Calculations on Nb4W5Mo (space group P4/mmm) with r2SCAN meta-GGA yield a N(E) within ~0.2 eV of EF of 0.488 states/eV per atom.